## Ta₂GeC [R3m]
PET-OMat-S (machine-learned potential) results
ΔH_f: -0.49 eV/atom

## Mg2NiCu [Fm-3m]
RPA@r2SCAN results
ΔH_f: -0.10 eV/atom

## Ti₃MoGe₂ [P4/mmm]
HSE results
remark: doubtful: it includes the strain energy of another functional's geometry
ΔH_f: -0.45 eV/atom

## BaSiF₆ [R3̄]
r2SCAN+D3(BJ)-ATM results
ΔH_f: -3.82 eV/atom
expt.: BaSiF6 (R-3m): formation enthalpy = -2894 kJ/mol (298 K)

## La₂RhSe [P4/mmm]
r²SCAN results
ΔH_f: -1.44 eV/atom

## SrZnF4 [I41/a]
r²SCAN results
ΔH_f: -3.40 eV/atom

## Hf₂V₂CN₂ [Imm2]
r2SCAN+SOC results
ΔH_f: -1.09 eV/atom

## MgYZnGa [F-43m]
r2SCAN+D3(BJ) results
ΔH_f: -0.44 eV/atom

## RbMgAsBrCl₅ [P1]
HSE results
ΔH_f: -1.41 eV/atom

## In₄AlP₂N₃ [Imm2]
r²SCAN results
ΔH_f: -0.23 eV/atom

## KAgSbCl6 [C2]
HSE results
ΔH_f: -1.01 eV/atom

## Y₃Ag₂Ga [P4/mmm]
GGA-PBEsol results
ΔH_f: -0.45 eV/atom

## Pb₄S₃Te [C2/m]
DFT-LDA results
remark: doubtful: it includes the strain energy of another functional's geometry
ΔH_f: -0.51 eV/atom

## Mg3HgO4 [P3m1]
r²SCAN results
ΔH_f: -2.20 eV/atom

## GeSiO₄ [P222₁]
GGA-PBEsol results
ΔH_f: -2.28 eV/atom

## BaSrSb₂As₂ [Pm]
MACE-MPA-0 (machine-learned potential) results
ΔH_f: -0.75 eV/atom

## AgBS2 [I-42d]
GGA-PBEsol results
ΔH_f: -0.30 eV/atom

## W₃MoS₈ [Pmm2]
HSE06+D3(BJ) results
ΔH_f: -1.04 eV/atom

## BaLaZr₂O₅ [P4/mmm]
MS1 results
remark: doubtful: it includes the strain energy of another functional's geometry
ΔH_f: -3.14 eV/atom

## Nb2MnRu [Fm-3m]
HSE results
ΔH_f: 0.10 eV/atom

## Ti₆Ga₂C [P4/mmm]
rMS-RPBEl results
remark: doubtful: it includes the strain energy of another functional's geometry
ΔH_f: -0.51 eV/atom

## ZnHg₅S₂Te₄ [P3m1]
DFT-LDA results
remark: doubtful: it includes the strain energy of another functional's geometry
ΔH_f: -0.19 eV/atom

## Zr₃HfTi₂Ge₂Si [Amm2]
r2SCAN+SOC results
ΔH_f: -0.83 eV/atom

## Sr₂BN₂H [R3̄m]
DFT-LDA results
ΔH_f: -1.26 eV/atom

## Y₂Mn₄SnSi₃ [Amm2]
GGA-PBEsol results
ΔH_f: -0.52 eV/atom

## Y2Ga2AlSb5 [R3m]
HSE results
ΔH_f: -0.39 eV/atom

## YRh₃Al₂ [P6/mmm]
r²SCAN results
ΔH_f: -0.95 eV/atom

## Ga₅P₄Sb [R3m]
MS0 results
ΔH_f: -0.32 eV/atom

## EuMn₂Sb₂ [P3m1]
GGA-PBEsol results
ΔH_f: -0.26 eV/atom

## LuNbSe₄ [C2/c]
HSE results
ΔH_f: -1.19 eV/atom

## NaGeN [P6₃mc]
r²SCAN results
ΔH_f: -0.27 eV/atom

## Ru2Al3 [P-3m1]
optB88-vdW results
ΔH_f: -0.47 eV/atom